r2SCAN run on TiRh2Al5 (space group Cm), -1.6% uniaxial strain along [001] finished: lattice parameter a = 18.42 Å, length of lattice vector b = 2.972 Å, c lattice constant = 4.315 Å, density ρ = 5.469 g/cm3, avg. NN distance r_NN = 2.546 Å, shortest Ti nearest-neighbour distance = 2.664 Å
PBEsol run on chalcopyrite copper indium disulfide, [100] axis strained uniaxially by +1% finished: calculated energy gap = 0.0 eV [lab value: unstrained CuInS2 (I-42d): band gap = 1.53 eV (bulk)]
PBEsol run on 6H-SiC (space group P63mc) finished: effective mass of electrons = 0.49 mₑ [lab value: electron mass = 0.69 m_e (6H)]
HSE06 run on Cl6NaZr2 (space group P-31m, trigonal) (remark: doubtful: it includes the strain energy of another functional's geometry) finished: E_form = -1.7 eV atom⁻¹
PBEsol+DMFT run on Au3Ni2Sr (space group P6/mmm, hexagonal) finished: long-time d-shell moment in the paramagnet (maximum over sites) = 0.328 μ_B, instantaneous d-shell moment (maximum over sites) = 0.975 μ_B, quasiparticle mass renormalisation = 2.134
HSE06+D3 run on tetragonal CHN, under 4 GPa pressure (remark: doubtful) finished: hole effective mass m_h* harmonically averaged over directions = 1.931 mₑ
PBEsol run on Sc3TlC (space group Pm-3m) finished: E_form = -0.7 eV atom⁻¹
SCAN0 run on AlGaS2Te (space group Pmm2), +4.5% shear strain between [100] and [001] finished: calculated minimum vertical band gap = 4.174 eV
PET-OMat-S (machine-learned potential) run on Co4GePd4Si3 (space group Pm, monoclinic) finished: G_VRH = 53.61 GPa, Hill Young's modulus E_H = 145.8 GPa, Poisson's ratio from the Hill-averaged bulk and shear moduli = 0.360, longitudinal wave velocity of the polycrystalline aggregate = 5.271 km/s, transverse elastic wave velocity in the polycrystal = 2.466 km/s, Debye temperature from elastic wave velocities = 352.9 K
PBEsol run on CdCu2GeSe3Te (space group Cm, monoclinic) finished: atomic volume = 24 A^3/atom
PBEsol run on B4Ta3W (space group P-1, triclinic) finished: atomic volume = 11 A^3/atom
mBEEF run on AlB2-type niobium diboride, under +6.75% shear between [1-100] and [11-20] finished: density of states N(E) averaged over approximately E_F ± 0.2 eV = 0.329 states/eV per atom, mean magnitude of the group velocity on the Fermi surface = 8.413 10⁵ m/s, strain energy = 33.77 meV atom⁻¹, τ_shear = 17.51 GPa